Within rev-vdW-DF2, the SiH₄* → SiH₃* + H* step on Ni/Si-terminated NiSi(111) carrying 1.3 preadsorbed N,N'-diisopropylacetamidinate (iPr-amd) ligands per nm² (1.54 nm² cell, iPr-amd: N,N'-diisopropylacetamidinate) (remark: this method missed its lab check on clean surfaces' barriers; no saddle was found on the path) is found to have an energy of the proposed path's top above the separately adsorbed products of 1.16 eV. Within DD-r2SCAN, Ga on Si's site next to Ga on Si's site in α-quartz SiO2 (space group P3221) (in its lowest form at each charge) (remark: the pair may not be bound; not checked against measurements) is found to have a lowest principal value of the elastic dipole (positive if it expands the crystal) (charge -2, Fermi level at the valence band top) of 1.5 eV, a middle principal value of the elastic dipole (positive if it expands the crystal) (charge -2, Fermi level at the valence band top) of 3.4 eV and a highest principal value of the elastic dipole (positive if it expands the crystal) (charge -2, Fermi level at the valence band top) of 6.5 eV. Ta on the Hf site complexed with Al on the Hf site (Ta(Hf)–Al(Hf)) in HZO (HfZrO₄) (space group Pc) (polar orthorhombic phase, Hf and Zr in alternate (001) planes, charge -1, spin 1/2, about C1 symmetry, nucleus: Zr with 7 O at 2.08 to 2.29 Å, 3.39 Å from the atom with the most spin) was studied in r2SCAN on HSE06 geometries, where its net spin on the atom (in its Voronoi cell) equals 0.016 electrons. Within r²SCAN, an H atom (of a hydroxyl; nearest O at 0.996 and 1.68 Å; its O has Ga at 2.02 Å (which has 5 O), In at 2.16 Å (5 O), In at 2.27 Å (6 O)) at an O vacancy holding two H (charge +2; as one H on metal and a hydroxyl; the missing O was bonded to 2 In, 1 Ga and 1 Zn; nearest metals Zn at 1.8 Å, Ga at 1.9 Å, In at 2.8 Å, In at 2.8 Å and In at 3.2 Å) in amorphous In-Ga-Zn oxide (In:Ga:Zn = 3:2:1) (remark: such values missed their lab check, which had only other elements; a learned potential made the glass) is found to have a quadrupole coupling C_Q of ²H of 0.198 MHz and a field-gradient asymmetry η of 0.06.